Calculated properties

formula	system	theory	remark	result
am-InGaZnO₄	O atom (neighbours Zn at 1.90 Å (which has 3 O), Zn at 2.00 Å (4 O), In at 2.17 Å (5 O); 2.03 Å from the defect) at an O vacancy (charge +2; the missing O was bonded to 1 In and 3 Zn; nearest metals Zn at 2.2 Å, In at 2.2 Å, Zn at 2.4 Å, Zn at 2.5 Å and Zn at 3.3 Å), broadened by 1 eV, energy scale aligned to the experimental peak of ZnO	r2SCAN with a full core hole	not checked against measurements; a learned potential made the glass	maximum cross-section σ_max of the 1st of 3 O K-edge absorption peaks 1.27 Mb; σ_peak (O K-edge, 2nd of 3 peaks) 0.71 Mb; absolute height of the 3rd of 3 oxygen K-edge absorption peaks 0.38 Mb
amorphous In2O3	O atom (neighbours In at 2.06 Å (which has 5 O), In at 2.17 Å (5 O), In at 2.23 Å (5 O), In at 2.45 Å (6 O)), defect-free, quenched sample 2, 1 eV broadening, energy scale calibrated to ZnO's measured peak	r2SCAN with a full core hole	not checked against measurements; a learned potential made the glass	maximum cross-section σ_max of the 1st of 2 O K-edge absorption peaks 1.02 Mb; σ_peak (O K-edge, 2nd of 2 peaks) 1.10 Mb
amorphous indium gallium oxide with an atomic In:Ga ratio of 1:1	O atom (neighbours Ga at 1.81 Å (which has 4 O), In at 2.06 Å (6 O), In at 2.30 Å (6 O); 2.9 Å from the defect) at an O vacancy (charge 0; the missing O was bonded to 1 In and 2 Ga; nearest metals Ga at 1.6 Å, In at 2.2 Å, Ga at 3.1 Å, Ga at 3.7 Å and In at 3.8 Å), broadened by 1 eV, energy scale aligned to the experimental peak of ZnO	r2SCAN with half a core hole	not checked against measurements; a learned potential made the glass	maximum cross-section σ_max of the 1st of 3 O K-edge absorption peaks 1.39 Mb; σ_peak (O K-edge, 2nd of 3 peaks) 1.05 Mb; absolute height of the 3rd of 3 oxygen K-edge absorption peaks 0.47 Mb
amorphous mixed oxide of indium, gallium and zinc in the atomic proportions 1:2:1	O atom (neighbours Ga at 1.86 Å (which has 3 O), Ga at 1.89 Å (5 O), Zn at 1.93 Å (4 O); 2.48 Å from the defect) at an O vacancy (charge 0; the missing O was bonded to 2 Ga and 1 Zn; nearest metals Ga at 1.5 Å, Ga at 1.6 Å, Zn at 2.1 Å, Zn at 3.4 Å and Ga at 3.5 Å), broadened by 1 eV, energy scale aligned to the experimental peak of ZnO	r2SCAN with half a core hole	not checked against measurements; a learned potential made the glass	maximum cross-section σ_max of the 1st of 4 O K-edge absorption peaks 1.04 Mb; σ_peak (O K-edge, 2nd of 4 peaks) 0.82 Mb; absolute height of the 3rd of 4 oxygen K-edge absorption peaks 0.92 Mb; O K-edge XAS peak cross-section (peak 4 of 4) 0.71 Mb